Simulation summary

RbPb26Se26F in I4mm by HSEsol -> computed E$_{gap}$ 0.73 eV
Hf$_2$Lu$_2$N in P$\bar{3}$m1, compare: mixture by RPBE -> RPBE equilibrium volume 21.06 Å3/atom, RPBE enthalpy of formation ΔH$_f$ at 0 K -0.537 eV per atom, maximum atomic moment m$_{max}$ at the RPBE level 0.16 Bohr magnetons